Simulation summary

single Pb adatom on the Rh(111) surface; PBEsol; distance to the closest Rh atom at the transition state for the easiest surface hop 2.66 Å; height above the topmost atom of the clean surface at the saddle point of the lowest-barrier hop 2.27 Å; q_Bader(TS), lowest-barrier hop 0.53 e; unsigned Hirshfeld spin moment of the adatom in the transition state for the easiest hop 0.00 μ_B
In-Zn-O in the amorphous phase (In:Zn at. ratio 1:5), O atom (neighbours Zn at 1.92 Å (which has 4 O), Zn at 1.94 Å (4 O), Zn at 2.04 Å (4 O), Zn at 2.11 Å (5 O)), quenched, defect-free, sample ID 5, 1 eV broadening applied, energy calibrant: measured ZnO peak; r2SCAN with half a core hole (remark: not checked against measurements; a learned potential made the glass); peak absorption cross section at the oxygen K edge (1st peak out of 3) 1.02 Mb; O K-edge XANES peak height (absolute cross section, 2nd of 3 peaks) 1.01 Mb; O K-edge XAS peak height (absolute cross section, 3rd of 3 peaks) 0.54 Mb
transition state for the gas-phase protolysis reaction WHF₅ + H₂ → WH₂F₄ + HF, S = 0 pathway; ωB97X-D3(BJ); length of the W-F bond being cleaved 2.11 Å; order of the breaking tungsten-fluorine bond from Mayer analysis 0.52; scissile H–H bond length 1.04 Å; Mayer BO (H-H, breaking) 0.35; r(W–H) for the bond being formed 1.83 Å; Mayer bond order between the bond-forming W and H atoms 0.54
adsorbed Ni monomer on compressively strained Ag(111) (1.5%, biaxial); transition-state theory on PBEsol with r2SCAN+rVV10's prefactor (remark: not checked against measurements; only a scale, as the barrier is under 3 kT); surface-diffusion hop rate per path, lowest-barrier direction, 25 °C 1.5e+11 s⁻¹; surface-diffusion hop rate per path, lowest-barrier direction, 100 °C 2.5e+11 s⁻¹; surface-diffusion hop rate per path, lowest-barrier direction, 250 °C 4.5e+11 s⁻¹; surface-diffusion hop rate per path, lowest-barrier direction, 400 °C 6.4e+11 s⁻¹
cubic TeZn, nitrogen incorporated on the tellurium sublattice (N_Te), most stable configuration of each charge state; HSE06 (remark: not checked against measurements); charge-state -1 relaxation volume, Fermi level pinned to the valence band edge -50.0 Å³; relaxation volume at charge -1, Fermi level at the bottom of the conduction band -67.5 Å³; biaxial strain coefficient of the formation energy ((001) plane, tensile strain positive) in charge state -1, Fermi energy at the valence-band maximum 138 meV/%; linear coefficient of E_f(ε) for uniaxial stress in the [110] direction, ε > 0 in tension, charge state -1, ε_F at the VBM 68 meV/%
a-In–Ga–Zn–O with cation ratio In:Ga:Zn = 1:4:1, O atom (bonded to 2 In, 1 Ga and 1 Zn; 3.00 Å from the defect) at an O vacancy holding one H (charge +1; as H on metal; the missing O was bonded to 1 In, 2 Ga and 1 Zn; nearest metals Ga at 1.8 Å, In at 2.3 Å, Ga at 2.8 Å, Zn at 2.9 Å and Zn at 3.2 Å); LAK on r2SCAN geometries (remark: such values missed their lab check; a learned potential made the glass); ¹⁷O QCC (C_Q) 1.15 MHz
clean TiN(100), P atom (in Cl2P; bonded to 2 Cl, and to Ti of the surface) of reacted PCl3 (split into Cl2P (on Ti) and Cl (on Ti)), adsorbed at a surface density of 0.86 × 10¹⁴ per cm²; PBEsol ΔSCF on r2SCAN+rVV10 geometries (remark: not checked against measurements; other products may be lower); work-function-corrected P 2p3/2 binding energy shift vs. P with 3 bonded Cl neighbours in PCl₃ vapour (Φ of the adsorbate-free surface added) -6.56 eV
AlSb in F-43m, cleavage on the (100) plane, cut between atomic planes 1.54 Å apart, with Al outermost on one side and Sb on the other; r2SCAN (remark: may depend on the slab's thickness); largest site magnetic moment with the two halves moved rigidly far apart 0.18 μ_B
TaB2 in P6/mmm, interstitial Mn; r2SCAN (remark: not checked against measurements; the ideal crystal is unstable in this method; it pushes an atom of B off its site); heat of solution of Mn from bulk manganese 5.51 eV
bixbyite In2O3 in Ia-3, Al on In's site next to N on O's site, charge +2, C1 symmetry, local vibrational mode: the highest of 3 found about its light atoms, mainly a stretch of O-N; r2SCAN (remark: its lab check passed, but had no case like this); harmonic wavenumber 1024 cm-1; harmonic vibrational frequency with the defect's ¹⁴N replaced by ¹⁵N 1007 cm-1; ¹⁸O-labelled mode wavenumber in the harmonic approximation (label replacing one ¹⁶O at 1.38 Å from the N of the defect) 997 cm-1
gaseous Mg(SiH3)2, name: bis(silyl)magnesium; binary-encounter-Bethe (BEB) theory on G0W0 levels//ωB97X-D3(BJ) (remark: this method missed its lab check); peak electron-impact total ionization cross section (TICS) 13.6 Å²
prereaction complex for gas-phase formation of PtHCl₂F(CO) from PtCl₂(CO) and HF by oxidative addition (OA), total electron spin 0; r2SCAN-D4//ωB97X-D3(BJ) (remark: not checked against measurements); 298 K enthalpy referenced to the isolated reactants -77.2 kJ mol⁻¹
gaseous Se(OH)(OMe), name: hydroxo(methoxo)selenium; G0W0@ωB97X-D3(BJ)//ωB97X-D3(BJ); IE of occupied level 7, numbered from the top with degenerate levels merged 16.0 eV; IE of occupied level 8, numbered from the top with degenerate levels merged 17.3 eV
CdMg₃Te₄ in P4̄3m, selenium incorporated on the tellurium sublattice (Se_Te), ordered alloy, chemical potentials referenced to the elemental phases; rev-vdW-DF2 with HSE06 band edges (remark: not checked against measurements); ΔH_f (E_F = E_VBM + E_g/2) -0.66 eV; energetically most favorable charge state, Fermi level halfway between VBM and CBM 0.00 e
non-crystalline SiOCN with 11 atom % H (represented by Si₄₀O₄₀N₁₈C₁₀H₁₄), reaction Si-C + HBr → Si-Br + H-C of one molecule with one Si-C bond, at a representative 1.86 Å Si–C bond, attacked Si coordinated by 2 O, 1 N and 1 C, leaving C by 2 H and 2 Si at 109°, 110° and 112° to the bond; PBE0-D3(BJ) on r2SCAN+rVV10 geometries (remark: the glass is a bond-switching model); calculated Γ-point band gap of the cell before the molecule is introduced 6.46 eV; calculated Γ–Γ gap of the periodic cell at the reactant-complex geometry 6.47 eV; calculated band gap E_g of the simulation cell (Γ point, product) 6.30 eV
SiBrI₃* on Si-terminated ZrSi₂(021) (c < a < b); detailed balance with unit sticking on rev-vdW-DF2 (remark: this method missed its lab check on binding energies; an adsorbed state has a lower form, perhaps behind a barrier; some starts fell apart, so it may be short-lived); log10 of the thermal desorption rate constant k_des in s⁻¹ at 200 °C 6.9; log10 of the thermal desorption rate constant k_des in s⁻¹ at 300 °C 8.5; log10 of the thermal desorption rate constant k_des in s⁻¹ at 400 °C 9.6
cubic CdS in F4̄3m, potassium in an interstitial position (Kᵢ); r2SCAN; Q_Bader(K), q = +1 0.72 e
α-cristobalite SiO₂(101) surface with 4.9 single silanol groups per nm², band of the Si-O stretch of OH bonded to Si (mixed with the motion of the slab's own bonds; bend of OH bonded to Si; 2 modes per cell) at the reacting site before the step O-SiMe3* + MgCp2 → O-Mg(C5H5)* + Si(C5H5)Me3 (earlier: SiMe3(NMe2) binds at O-H and loses NMe2 as HNMe2), cell area 1.6 nm²; r2SCAN+rVV10 (remark: such values missed their lab check in r2SCAN+rVV10); intensity-weighted average harmonic wavenumber 971 cm-1; harmonic frequency of the deuterated isotopologue (D replacing H) 939 cm-1
gas-phase DEA channel SiH(NiPr₂) + e⁻ → SiH⁻ + NiPr₂; CCSD(T)//ωB97X-D3(BJ) (remark: not checked against measurements); thermochemical threshold at 0 K 2.81 eV
AlH(CH₃)₂* → AlH(CH₃)* + CH₃* on Al₃Ti(110) with Al termination and a CH₃CH(CH₃)O precoverage of 3.6 per nm², surface cell area 1.4 nm²; RPBE//rev-vdW-DF2 (remark: the layer rearranges into a higher form than its reference, and a lower one may exist; only an estimate, as no saddle converged; the clean surface's value is doubtful); ΔE_a,app (covered − clean), with gas-phase reference states 1.22 eV
Si(111), with one H on each top Si atom, then modified (H replaced by I: 2.6 per nm²), recoil ejection of I from the surface, kick along the outward normal to the I atom, which has 1 I-Si bond to the surface and is outermost, 1.15 nm² cell at 0 K; r2SCAN+rVV10 on r2SCAN geometries (remark: the same calculation in r2SCAN missed its lab check on differences between elements' cohesive energies); unrelaxed removal energy of neutral I (all atoms fixed) 3.27 eV
vacancy-compensated Be-doped Hf₀.₅Zr₀.₅O₂ in the antipolar Pbca structure, 3.12% Be on cation sites, 1.56% V_O on O sites, 0% biaxial strain relative to the polar phase's (111) plane, lowest-energy orientation for this phase, one Zr₁₆Hf₁₅BeO₆₃ SQS cell; HSE06 on r2SCAN+rVV10 geometries (remark: not checked against measurements); energy relative to the polar orthorhombic Pca2_1 film 1.2 meV per formula unit
the aqueous cleavage of the Si-C bond of SiH-CH2 at a corner of the cage Si4(CH2)6, whose other corners bear H (a cluster model of SiC) by HF, 3 further explicit waters, etchant at 1 mol/L, direct path with no adduct; ωB97M-V/SMD//B3LYP-D4 (remark: this method missed its lab check); electronic energy of the pre-reaction complex with respect to the separated reactants -21.3 kJ mol⁻¹; electronic energy of the first transition state relative to the separated reactants (2 H transfers) 141.8 kJ/mol; ΔE_INT with the bond unbroken vs. separated reactants 138.1 kJ mol⁻¹; electronic energy of the second transition state relative to the separated reactants (Si-F forms and Si-C breaks) 146.4 kJ/mol; E_el(product complex) − E_el(separated reactants) -105.2 kJ mol⁻¹
a-InGaZnO₄ cooled at a rate of 3 × 10¹² K/s, In atom (bonded to 6 O; 3.01 Å from the defect) at interstitial H (charge +1; as a hydroxyl; nearest metals Zn at 2.3 Å, Zn at 2.4 Å, Zn at 2.5 Å, Ga at 2.6 Å and In at 2.9 Å); LAK on r2SCAN geometries (remark: such values missed their lab check, which had only other elements; a learned potential made the glass; includes a lasting rearrangement of the glass); ¹¹⁵In nuclear quadrupole coupling constant (C_Q) 176 MHz
gaseous Si2, name: disilicon; binary-encounter-Bethe (BEB) theory on G0W0 levels//ωB97X-D3(BJ) (remark: this method missed its lab check); peak electron-impact total ionization cross section (TICS) 9.07 Å²
GaAlAs₂ (space group P-4m2) in which Be replaces 6.25% of the Ga atoms (6.8×10²⁰ cm⁻³), atomically ordered alloy, neutral dopants on a regular lattice, r2SCAN cell of the dopant-free crystal, SOC off; r2SCAN (remark: not checked against measurements); depth of the Fermi level below the VBM (pristine host, same hole density, compensating jellium) 0.185 eV
alpha-OSn, hydrogen-sodium pair (Hᵢ–Na_Sn), charge 0, C1 symmetry, local vibrational mode: the 3rd highest of 3, a bend or wag of H across its bond to O; r2SCAN; fraction of the mode's kinetic energy localized on the defect's H atom 0.94; fractional contribution to the kinetic energy of the mode from one oxygen atom located 0.98 Å from the defect hydrogen 0.04; angle of the mode eigenvector to the crystallographic c axis at the defect's hydrogen atom 56 °
SiF3 adsorbed on Ru/Si-terminated CsCl-type RuSi(110) precovered with 14.4 Si per nm², 0.97 nm² cell; rev-vdW-DF2; nearest-neighbour distance from adsorbate Si to surface Si 2.34 Å; r(F–Si) within the adsorbate 1.60 Å
Al₃Nb in I4/mmm, yttrium incorporated on the niobium sublattice (Y_Nb); r2SCAN (remark: not checked against measurements); dissolution energy of Y with elemental bulk Y and Nb as reference states 1.54 eV
one Ru adatom on 0.25 ML N/Pt(111); PBEsol (remark: the same calculation in r2SCAN+rVV10 missed its lab check on metal adatoms; the adatom is metastable, as it's lower once it enters or rearranges the surface; the added element's arrangement is assumed); adatom adsorption energy, E_ads = E(slab+atom) − E(slab) − E(atom) -5.646 eV
the reaction MoH2Cp2* → MoH2(Cp)* + (Cp)* on Mo(110) precovered with 11.4 NH per nm², 1.75 nm² cell; optB88-vdW//rev-vdW-DF2 (remark: the same calculation in rev-vdW-DF2 missed its lab check on clean surfaces' barriers; it may split as it lands); forward barrier E_a,fwd, referenced to the adsorbed reactant 1.92 eV
N₃Nb₄ in I4/mmm, boron in an interstitial position (Bᵢ), lowest-energy site, B coordinated by 6 Nb; r2SCAN; smallest ħω of the three localized B modes in a rigid host lattice 79 meV; B vibrational energy ħω (middle of three modes, frozen host lattice) 79 meV; highest of the three localised-mode energies of boron (frozen host) 93 meV